Formula & System & Method & Remark & Result \\
\hline
interstitial C at the Σ9 (221)[1$\bar{1}$0] symmetric tilt grain boundary in CsCl-type RuAl & solute coverage of one atom per 0.80 nm² & RPBE & not checked against measurements & ΔE$_{seg}$ for the preferred segregation site, vs an interstitial site in bulk RuAl (<0 = bound) -0.87 eV \\
interstitial B at the metastable form of the coincidence interface of RuAl(110) with O-terminated α-quartz SiO2(0001) & ground-state interstitial site, one solute per 1.26 nm² of interface, 10:6 surface-cell match, rotation angle 0°, SiO$_{2}$ under 1.1% and -1% in-plane strain & DFT (r2SCAN) & not checked against measurements; an idealized interface, with no sites tried inside the SiO2; the partner has distorted; the clean interface may be only metastable; may not be fully relaxed; the host has moments that may be an artifact; the interface was relaxed in a higher electronic state & ΔE for moving the solute from an interstitial site in bulk RuAl to the segregation site (negative = downhill) -1.59 eV \\